Calculations on the aqueous cleavage of the Si-N bond of Si(OSiH3)3-NHSiH3 (a cluster model of silicon oxynitride) by F⁻ with NH4⁺ (3 further explicit waters, etchant at 1 mol/L, its parts already together, associative path) with r2SCAN-D4/SMD//B3LYP-D4 (remark: this method missed its lab check; the change with temperature is unreliable; ωB97M-V's Si-N barriers are far below those from measured etch rates) yield a log10 of the Eyring rate constant per bond (s⁻¹) at 80 °C and 1 M preassociated etchant of 4.1.
Calculations on Re_i diffusion in Ta5N6 in P63/mcm, No. 193 with r²SCAN (remark: not checked against measurements; the ideal crystal is unstable in this method; a lower path may be missing; may be a little too low, as the path may rely on the cell's periodic images) yield a barrier to migration parallel to the (001) plane of 3.71 eV, an Em (3D), upper bound of 5.13 eV and a formation energy of the highest transition state for Re migration, referenced to bulk Re of 8.11 eV.
With r²SCAN, we obtain for ruthenium metal (Ru) in Fm-3m, No. 225 (in shear on (111) along [-1-12], other stresses relaxed) (remark: past the first instability in r2SCAN) a minimum eigenvalue of the acoustic tensor at 10.5% shear strain of 120.2 GPa, a minimum eigenvalue of the acoustic tensor at 14% shear strain of 115.2 GPa and a minimum eigenvalue of the acoustic tensor at 24.5% shear strain of 2.4 GPa.
Calculations on an In atom (bonded to 5 O and 1 H; to 6 O without the defect; 2.23 Å from the defect) at an O vacancy holding one H (charge -1; as H on metal; the missing O was bonded to 4 In; nearest metals In at 2.0 Å, In at 2.2 Å, In at 2.4 Å, In at 2.6 Å and Ga at 3.4 Å) in amorphous In-Ga oxide (In:Ga = 2:1) with LAK on r2SCAN geometries (remark: such values missed their lab check, which had only other elements; a learned potential made the glass; it may ionize in a larger cell; metals trap two of the electrons, and in HSE06 such forms are almost never as stable as charge +1; includes a lasting rearrangement of the glass) yield an indium-115 quadrupolar coupling C_Q of -326 MHz.
With PBEsol on HSE06 geometries, we obtain for the chlorine-fluorine pair (Cl_C–F_i) in 4H-silicon carbide in P63mc, No. 186 (4H polytype, charge -1, spin 1/2, on the hexagonal site of C, about C1 symmetry, nucleus: Cl with 3 Si at 2.03 to 2.53 Å and 1 F at 2.20 Å, part of the defect, 2.53 Å from the atom with the most spin) (remark: the isotropic part lacks core polarization; in a test radical the isotropic part was over 25% off the all-electron value) an a_iso(³⁵Cl) of 15.2 MHz and a b(³⁵Cl) (with A∥ = a + 2b) of 2.21 MHz.
With r²SCAN, we obtain for Li on Ba's site in rhombohedral BaTiO3 in R3m a number of unpaired electrons per defect of charge +3 of 0.0, a number of unpaired electrons per defect of charge +2 of 1, a number of unpaired electrons per defect of charge -1 of 0.0 and a Li local moment for q = +2 (PAW sphere) of 0.00 μ_B.
Calculations on InNi2Lu2 in Cmmm, No. 65 (with the a axis shorter than b) with RPBE (remark: not checked against measurements) yield a spin-summed Fermi surface area of 22.5 Å⁻², a Fermi velocity averaged over the Fermi surface of 5.65 ×10⁵ m/s and a DOS at EF of 0.545 states/(eV atom).
Calculations on the band of the O-H stretch of OH bonded to Si (one mode per cell) at the reacting site before the step O-Ru(C5H5)* + HCOOH → O-Ru(O2CH)* + CpH (earlier: RuCp2 binds at O-H and loses Cp as CpH) on α-cristobalite SiO2(101) with a single-silanol density of 4.9 nm⁻² (1.6 nm² cell) with GGA-PBEsol (remark: not checked against measurements) yield a per-cell infrared absorption intensity for light polarized normal to the surface of 2.1 km/mol.
Calculations on the yttrium-lithium pair (Y_Hf–Li_i) in baddeleyite-type hafnia (charge +1, spin 1/2, about C1 symmetry, nucleus: O with 3 Hf at 2.03 to 2.18 Å, 2.75 Å from the atom with the most spin) with r2SCAN on HSE06 geometries (remark: a lower, rearranged state exists) yield a net spin within the atom's Voronoi cell of 0.063 electrons.
Calculations on an O atom (in CO; bonded to C) of the adsorbed product of the step CoCp(CO)2 → Co(C5H5)(CO)* + CO* on clean Cu(100) (coverage 0.99 per nm²) with r2SCAN+rVV10 (remark: the product may have lower forms) yield an O–C bond length of 1.18 Å and a height z (z = 0 at the top heavy atom of the adsorbate-free surface) of 2.5 Å.
Calculations on AlP (F-43m) with Ge on 3.12% of the P sites (7.6×10²⁰ cm⁻³) (periodic array of neutral dopants, at the undoped r2SCAN lattice, a competing form, site symmetry 3m) with r²SCAN (remark: not checked against measurements) yield a relative energy ΔE with respect to the lowest-energy configuration of site symmetry -43m of -0.03 eV, an avg. NN bond length at the Ge atom of 2.462 Å, a min. NN distance of Ge of 2.423 Å, a longest Ge nearest-neighbor bond length of 2.577 Å, a deviation of the germanium position from the ideal site of 0.10 Å and a magnetic moment per dopant atom of 1 μ_B.
Calculations on Pb-substituted Ruddlesden-Popper Sr5Ti4O13 (4 Pb on Sr sites per 2 f.u.) (lowest arrangement found, stress-free, space group P-1, the ideal Ruddlesden-Popper cell's axes a ≤ b) with GGA-PBEsol (remark: the same calculation in r2SCAN+rVV10 missed its lab check) yield a frequency of the a-polarised soft phonon of 47 1/cm, a soft-mode frequency along the b axis of 141 1/cm, a soft-mode frequency along the c axis of 39 1/cm, a proportion of the ionic dielectric response along a arising from the soft phonon of 0.28, a soft-mode dielectric strength normalised to the sum over all polar phonons (E ∥ b) of 0.22 and a c-axis soft-mode contribution normalized to the c-axis ionic dielectric constant of 0.61.
Calculations on gaseous Ni2(C8H20O4Sb)4 (from the crystal with space group P-1, 1 formula unit per primitive cell) with rev-vdW-DF2 yield an electric dipole moment of 0.00 D and an average Ni-O bond distance of 2.083 Å.
Calculations on a wurtzite Ga0.67Sc0.33N(0001) thin-film capacitor with its top and bottom Cu(111) electrodes shorted together (8 cation planes thick, ordered alloy with zigzag chains of the rarer cation, fcc Cu strained to fit the film, abrupt single-domain model) with RPBE on r2SCAN+rVV10 geometries (remark: the same calculation in HSE06 missed its lab check) yield an EC − EF at the interface that the polarisation points away from of 1.64 eV, an n-type Schottky barrier with polarisation pointing towards the interface of 1.66 eV, a hole Schottky barrier height with polarization pointing away from the interface of 1.54 eV and a hole barrier height for polarization directed toward the interface of 1.52 eV.
With HSE, we obtain for Be on Al's site next to Zr on Al's site in wurtzite AlN in P63mc (in its lowest form at each charge) (remark: not checked against measurements) a (-/0) level relative to the valence band maximum of 5.00 eV, a pressure coefficient of the energy separation from the VBM up to the (0/-1) level of 12 meV/GPa and a pressure coefficient of the (0/-1) transition level relative to the conduction band, as depth below the CBM of 32 meV/GPa.
With r2SCAN molecular dynamics, we obtain for one impact of a neutral 50 eV Ar atom on clean Si(100)-p(2×2) with buckled dimers (incident at 30° from the normal, on a line that passes 0.69 Å from Si at the top and 1.27 Å from Si 1.4 Å below the top, slab at 0 K, depths below the host's highest atom, negative above it) (remark: one trajectory, not a mean) an Ek(slab) after 24.8 fs of 24.66 eV, an Ek(slab) after 32.3 fs of 28.00 eV, an Ek(slab) after 94.3 fs of 19.11 eV, an Ek(slab) after 229.3 fs of 14.08 eV, an Ek(slab) after 376.3 fs of 13.12 eV and an Ek(slab) after 520.3 fs of 10.54 eV.
With r2SCAN ΔSCF on r2SCAN+rVV10 geometries, we obtain for a C atom (in a molecule with no bond to the surface; bonded to 3 H and Si; one of 3 alike) of intact adsorbed SiMe3(NMe2) on amorphous Si3N4 with 4.3 NH2 and 4.3 NH per nm² (coverage 0.86 per nm²) (remark: its lab check passed, but had no case like this; one small patch, and a learned potential made the glass; the surface is metastable, as it has a lower form) a C 1s BE (vs. E_vac of the adsorbate-free surface, one-point calibration to experiment) of 288.91 eV.
With HSE06 on r2SCAN geometries, we obtain for an O atom (bonded to 1 In, 1 Ga and 2 Zn; 2.67 Å from the defect) at interstitial H (charge -1; as H on metal; nearest metals In at 1.8 Å, Zn at 2.0 Å, Ga at 2.7 Å, In at 2.8 Å and Zn at 2.9 Å) in amorphous mixed oxide of indium, gallium and zinc in the atomic proportions 3:1:2 (remark: such values missed their lab check; a learned potential made the glass; usually not the lowest form at this charge; includes a lasting rearrangement of the glass) a C_Q (e²qQ/h) of ¹⁷O of 2.14 MHz.
With r²SCAN, we obtain for anatase TiO2 (I41/amd) doped with Ta on 1.56% of the Ti sites (4.6×10²⁰ cm⁻³) (periodic array of neutral dopants, at the undoped r2SCAN lattice, no spin-orbit coupling) (remark: not checked against measurements) a dopant scattering strength for electrons 0.12 eV from the band edge at scattering vector 0.66 Å⁻¹, as rms matrix element times cell volume of 5 eV Å³.
With r2SCAN on r2SCAN+rVV10 geometries, we obtain for one CH4 molecule in TiSi2O6 with an amorphous structure (at one cell's lowest site, centred 2.75 Å from the nearest atom of the undisturbed glass, closest contact H to O 2.48 Å) (remark: not checked against measurements; a learned potential made the glass; bonds of the glass change; counted from a lower form of the glass) a gas insertion energy E_ins (w.r.t. the free gas, negative for binding) of 0.31 eV.
Calculations on an O atom (bonded to 1 Ga at 1.83 Å and 2 Hf at 2.16 to 2.25 Å; 3.1 Å from the defect's centre; 0.8 Å into the amorphous HfO2 from the interface) at In on Hf's site (charge -1; 0.6 Å into the amorphous HfO2 from the interface) in a stack of amorphous HfO2 film on amorphous InGaZn4O7 with HSE06 ΔSCF (remark: atoms' shifts narrowly missed their lab check; one small model of the interface) yield a core-level shift (CLS) of O 1s from its mean binding energy inside the pristine (defect-free) amorphous HfO2 of 0.08 eV.
With r2SCAN+rVV10//rev-vdW-DF2, we obtain for the SiH3Cl* → SiH3* + Cl* elementary reaction on Si-terminated PtSi ((011) facet, axes b < a < c) with an Pt precoverage of 17.7 per nm² (1.58 nm² cell) (remark: the same calculation in rev-vdW-DF2 missed its lab check on clean surfaces' barriers; the path may rise further; only an estimate, as no saddle converged; further bonds break past the saddle; the top lies below the separated reactants or products) a saddle-point energy with respect to the gaseous reactant of -0.75 eV.
Calculations on an O atom (of a hydroxyl; neighbours Ga at 1.86 Å (which has 4 O), In at 2.19 Å (6 O); H at 0.995 Å; 1.0 Å from the defect) at interstitial H (charge +1; as a hydroxyl; nearest metals Ga at 2.5 Å, In at 2.7 Å, Zn at 2.8 Å, Ga at 3.1 Å and In at 3.1 Å) in amorphous mixed oxide of indium, gallium and zinc in the atomic proportions 3:2:1 (1 eV broadening, energy scale calibrated to ZnO's measured peak) with LAK with a full core hole on r2SCAN geometries (remark: not checked against measurements; a learned potential made the glass; includes a lasting rearrangement of the glass) yield an O K-edge XAS peak cross-section (1st of 2 peaks) of 1.47 Mb and a X-ray absorption cross-section σ at the 2nd of 2 O K-edge peaks of 0.75 Mb.
With rev-vdW-DF2, we obtain for the dissociation of adsorbed Si2H6 into adsorbed SiH3SiH2 and H on F-precovered Mo(110) (7.1 F atoms per nm²) (1.12 nm² cell) (remark: this method missed its lab check on clean surfaces' barriers; the layer rearranges into a higher form than its reference, and a lower one may exist; an adsorbate has partly split; an adsorbed state may be short-lived; it may split as it lands) a barrier height from the adsorbed reactant to the transition state of 0.16 eV.